Relaxed structures from a DFT study of interstitial W in Zn2SnO4 (P4122)

They can include metastable forms and reference structures, such as a clean host or a free molecule. Learned potentials proposed many of the starting structures, and made any amorphous part.

A periodic cell (O64Sn16WZn32, charge +2), relaxed in DD-RSH-CAM:
113
Lattice="6.133 6.133 -8.6148 6.133 -6.133 -8.6148 -6.133 6.133 -8.6148" pbc="T T T"
Zn 4.713 6.088 -23.71
Zn 6.092 4.717 -21.566
O 4.506 6.008 -21.609
O 7.718 3.153 -21.468
Zn 4.577 7.643 -20.476
O 2.899 4.465 -19.504
O 6.191 4.54 -19.475
O 6.174 1.545 -19.395
Sn 7.519 3.048 -19.427
O 2.92 1.546 -19.255
O 8.943 1.538 -19.288
O 2.908 7.668 -19.302
Zn 4.573 4.592 -18.339
Zn 6.088 1.329 -17.394
O 7.666 2.845 -17.386
O 1.503 2.874 -17.385
O 7.647 0.061 -17.262
Sn 9.149 1.397 -17.252
O 1.57 6.179 -17.303
Sn 3.052 7.552 -17.256
O 1.595 9.018 -17.34
O 1.586 0.06 -17.234
O 4.527 0.101 -17.152
O 10.645 0.054 -17.213
Sn 3.011 1.47 -17.203
O 4.465 2.93 -17.164
O 4.532 6.218 -17.232
Zn 1.512 4.543 -16.214
Zn 1.511 10.648 -16.142
O 6.008 4.482 -15.562
O -0.12 1.532 -15.169
O 9.327 1.539 -15.217
O 3.112 1.595 -15.173
W 4.627 2.914 -15.195
Zn 4.696 6.094 -15.173
O -0.091 7.68 -15.164
O 3.202 7.676 -15.212
Zn 4.636 -0.111 -15.111
Sn -1.459 3.027 -15.127
O -0.1 4.507 -15.091
Zn -1.373 6.099 -15.125
Sn -1.458 9.156 -15.099
O 5.981 1.726 -14.965
O 3.277 4.422 -14.999
O -0.118 10.653 -15.042
Zn 7.834 1.353 -13.996
Zn 1.471 1.535 -13.977
Zn 1.534 7.628 -14.038
Sn 6.205 4.142 -13.51
O 4.516 -2.895 -13.074
O -1.567 3.159 -13.073
O -1.608 9.286 -13.052
Sn 3.011 -1.464 -12.964
O 4.517 -0.13 -13.04
O 4.321 3.002 -13.03
Zn 0.023 4.672 -12.973
O -1.511 6.006 -13.015
O 4.361 6.19 -12.961
Sn 9.188 -1.523 -12.931
Zn 6.096 -1.434 -12.948
O 7.686 -0.182 -12.881
O 1.532 -0.117 -12.892
O 7.862 3.028 -12.851
Sn 3.042 4.627 -12.933
Sn -2.966 4.659 -12.943
O 1.562 5.984 -12.929
O 7.704 -2.987 -12.848
O 1.527 3.193 -12.831
Zn 6.036 6.096 -11.951
Zn -1.572 7.645 -11.909
Zn 4.268 7.909 -11.876
Zn 4.519 1.435 -11.837
O 2.913 -1.661 -10.913
O 6.194 -1.635 -10.852
O -3.1 4.399 -10.896
O 2.938 4.504 -10.888
Sn 7.536 -3.132 -10.822
Zn 7.515 -0.068 -10.773
Zn 1.365 -0.009 -10.809
O 6.208 1.552 -10.762
Sn 1.439 3.04 -10.777
Sn 7.588 2.997 -10.753
O 0.1 4.541 -10.812
Zn 1.381 6.098 -10.834
O 0.068 1.567 -10.74
O 2.897 1.553 -10.685
O 6.344 4.601 -10.62
Zn -4.247 5.945 -10.546
Zn 4.566 -1.587 -9.724
Zn 4.557 4.52 -9.651
Zn -1.457 4.524 -9.642
Zn 6.085 -4.813 -8.657
O 1.588 0.08 -8.741
Sn 3.069 1.421 -8.651
O 1.587 2.896 -8.731
O 4.482 -3.251 -8.554
O 4.543 0.045 -8.604
Zn 6.122 1.346 -8.636
Zn 0 1.357 -8.642
O -1.587 2.892 -8.52
O 4.542 2.882 -8.533
Zn 1.653 -1.582 -7.757
Zn 1.534 4.532 -7.555
O 3.216 1.541 -6.603
O -0.095 1.515 -6.503
Sn -1.454 3.012 -6.486
O 3.167 -1.645 -6.374
O -2.959 4.494 -6.395
O -0.122 4.529 -6.449
O 3.182 4.487 -6.372
Zn 1.601 1.544 -5.447
O 1.796 0.017 -4.126
O -0.039 1.543 -2.211

A periodic cell (O64Sn16WZn32, charge +3, net moment 1 μB), relaxed in DD-RSH-CAM:
113
Lattice="6.133 6.133 -8.6148 6.133 -6.133 -8.6148 -6.133 6.133 -8.6148" pbc="T T T"
Zn 4.802 6.104 -23.695
O 4.546 3.171 -21.615
O 4.584 5.962 -21.627
Sn 3.069 4.65 -21.518
Zn 6.165 4.694 -21.549
O 7.755 3.216 -21.429
Zn 4.651 7.52 -20.601
O 2.923 4.567 -19.475
Sn 7.641 3.119 -19.406
O 6.243 4.556 -19.411
O 3.096 7.924 -19.28
O 2.924 1.626 -19.234
O 6.225 1.609 -19.202
O 9.052 1.621 -19.247
Zn 4.578 4.661 -18.329
O 1.592 9.072 -17.358
O 1.577 0.102 -17.253
O 7.679 2.911 -17.286
O 1.567 2.98 -17.307
O 1.583 6.246 -17.322
O 10.691 0.072 -17.154
O 7.654 0.157 -17.234
Zn -0.01 1.412 -17.211
Sn 2.969 1.514 -17.187
Sn 9.27 1.458 -17.21
W 6.132 1.591 -17.167
O 4.544 6.261 -17.168
Sn 3.046 7.601 -17.224
O 4.647 0.324 -17.147
O 4.556 2.962 -17.089
Zn 1.508 4.639 -16.155
Zn 1.556 10.707 -16.162
O 9.339 1.601 -15.162
O 6.069 1.696 -15.182
O 3.194 7.777 -15.185
O -0.094 1.593 -15.09
O 3.216 1.627 -15.141
Zn -1.406 6.146 -15.083
Zn 4.716 6.192 -15.054
O -0.07 7.69 -15.127
Sn -1.413 9.175 -15.055
O 3.23 -1.534 -14.96
Sn -1.455 3.073 -15.041
Sn 4.605 3.175 -15.005
O -0.112 4.568 -15.021
O 6.004 4.608 -15.007
O -0.051 10.657 -15.011
O 9.398 -1.595 -14.941
Zn 4.636 0.086 -14.933
O 3.146 4.605 -14.943
Zn 1.522 1.585 -13.951
Zn 1.54 7.703 -14.004
Zn 7.744 1.565 -13.939
O 4.59 -2.852 -13.018
O 4.496 3.247 -12.984
Zn 0.001 4.785 -12.994
O -1.588 6.04 -12.954
O 4.515 6.105 -12.964
Sn 3.072 -1.402 -12.903
O 4.587 -0.054 -12.949
O 7.716 -0.097 -12.872
O -1.599 3.232 -12.938
Sn 3.04 4.747 -12.891
Zn 6.098 4.809 -12.896
O 7.685 -2.894 -12.817
Zn 6.121 -1.374 -12.804
O 1.58 -0.059 -12.834
O 7.68 3.225 -12.846
O 1.544 3.276 -12.782
O 1.531 6.09 -12.817
Zn 4.585 1.588 -11.806
Zn -1.612 7.665 -11.842
O 2.954 -1.57 -10.855
O -3.268 4.559 -10.935
Sn 7.571 -3.052 -10.754
O 6.213 -1.573 -10.777
Zn 1.386 0.031 -10.754
Zn 7.499 -0.019 -10.753
Sn 1.496 3.073 -10.751
Sn 7.528 3.097 -10.794
O 2.894 4.603 -10.836
O 6.191 4.587 -10.823
Zn 1.468 6.17 -10.79
O 6.217 -4.536 -10.684
O 6.247 1.569 -10.732
O 0.035 1.665 -10.711
O 2.927 1.605 -10.65
Zn -1.691 3.476 -10.584
O 0.037 4.521 -10.593
Zn 4.597 4.578 -9.672
Zn 4.592 -1.526 -9.646
O 1.572 0.112 -8.667
O 1.601 2.966 -8.698
Zn -0.546 4.758 -8.719
O 4.558 0.107 -8.552
Zn 0.01 1.382 -8.575
Zn 6.13 1.417 -8.615
Sn 3.077 1.46 -8.592
O 4.54 -3.19 -8.484
O 4.545 2.936 -8.498
O -1.569 2.988 -8.54
Zn 1.522 -1.457 -7.477
Zn 1.745 4.548 -7.461
O -0.152 4.638 -6.74
O -0.1 1.632 -6.508
O 3.202 1.604 -6.549
O 3.19 -1.591 -6.364
Sn -1.472 3.082 -6.427
Zn 1.542 1.585 -5.383
Sn 2.998 -1.396 -4.355
O 1.54 -0.034 -4.258
Zn -1.519 1.588 -3.215
Zn 1.385 0.02 -2.136

A periodic cell (O64Sn16WZn32, charge +2, net moment 2 μB), relaxed in DD-RSH-CAM:
113
Lattice="6.133 6.133 -8.6148 6.133 -6.133 -8.6148 -6.133 6.133 -8.6148" pbc="T T T"
Zn 4.756 6.121 -23.721
O 4.513 3.185 -21.66
Zn 6.105 4.763 -21.555
O 4.53 6.054 -21.629
O 7.671 3.246 -21.448
Zn 4.591 7.645 -20.448
O 2.883 4.539 -19.543
O 6.158 4.536 -19.453
O 6.234 1.519 -19.357
Sn 7.511 3.053 -19.404
O 2.948 1.578 -19.287
O 9.051 1.614 -19.3
O 2.901 7.648 -19.282
Zn 4.529 4.57 -18.314
O 1.487 2.927 -17.441
O 7.769 2.948 -17.362
O 1.584 0.097 -17.297
O 7.712 0.095 -17.262
Sn 9.189 1.455 -17.259
Sn 3.084 7.567 -17.251
O 1.597 9.024 -17.342
O 4.536 0.092 -17.197
O 10.684 0.125 -17.203
Zn 6.113 1.376 -17.233
Sn 3.059 1.467 -17.232
O 4.539 6.199 -17.18
O 4.527 2.925 -17.137
W 0.203 4.531 -17.133
O 1.512 6.184 -17.078
Zn 1.542 10.72 -16.188
O 6.038 1.55 -15.153
O 3.19 1.607 -15.194
O 9.319 1.607 -15.228
Zn 1.718 5.527 -15.179
O 3.151 7.678 -15.195
Zn 4.721 -0.017 -15.13
O -0.104 1.593 -15.138
Sn 4.702 3.043 -15.079
O -0.121 4.587 -15.076
Zn 4.809 6.091 -15.059
O -0.103 7.688 -15.12
Sn -1.456 9.197 -15.084
O -0.094 10.674 -15.061
Sn -1.497 3.017 -14.996
O 6.088 4.511 -15.015
Zn -1.498 6.181 -14.955
O 3.338 4.566 -14.879
Zn 1.543 1.585 -14.019
Zn 7.657 1.553 -14.037
Zn 1.514 7.85 -13.975
O 1.607 5.968 -13.17
Zn 6.131 -1.416 -13.078
O 4.511 -2.914 -13.047
Sn 9.198 -1.454 -12.973
Sn 3.018 -1.421 -13.01
O 4.563 -0.13 -12.977
O 7.68 -0.118 -12.95
O -1.558 3.202 -12.98
O 4.591 3.154 -13.006
O 7.674 -2.917 -12.898
O 1.545 -0.063 -12.919
Sn -3.067 4.67 -12.885
Zn 6.17 4.717 -12.927
O -1.557 6.011 -12.928
O 4.601 6.028 -12.927
O 1.616 3.218 -12.791
O 7.749 3.172 -12.817
Sn 3.166 4.638 -12.835
Zn -0.01 4.704 -12.806
Zn 4.606 1.514 -11.861
Zn 4.582 7.683 -11.873
Zn -1.546 7.674 -11.845
O 2.778 -1.56 -10.977
Sn 7.614 -3.15 -10.895
Zn 7.567 0.031 -10.943
O -3.203 4.504 -10.852
O 6.216 -4.576 -10.77
Zn 1.326 -0.011 -10.804
Sn 1.461 3.03 -10.751
Sn 7.581 3.046 -10.777
O 0.118 4.545 -10.784
O 6.223 4.524 -10.806
O 2.912 4.571 -10.829
O 6.244 1.53 -10.712
O 0.083 1.564 -10.707
O 2.963 1.565 -10.661
Zn 1.401 6.095 -10.674
O 6.265 -1.582 -10.627
Zn 4.266 -1.469 -9.927
Zn -1.553 4.577 -9.671
Zn 4.598 4.587 -9.683
O 1.629 0.048 -8.681
O 1.611 2.89 -8.716
Zn 6.141 -4.788 -8.648
O 4.679 -0.022 -8.577
Zn 0.015 1.356 -8.613
Sn 3.088 1.416 -8.628
Zn 6.134 1.529 -8.625
O 4.685 -3.046 -8.491
O -1.601 2.902 -8.525
O 4.551 2.893 -8.526
Zn 1.544 4.558 -7.564
Zn 1.567 -1.567 -7.525
O 3.215 1.55 -6.586
O -0.102 1.552 -6.527
Sn -1.47 3.033 -6.483
O -0.119 4.529 -6.484
O -2.947 4.518 -6.411
O 3.205 4.527 -6.398
O 3.221 -1.601 -6.321
Zn 1.531 1.507 -5.416
O 1.599 -0.095 -4.247
Zn 1.382 -0.032 -2.151
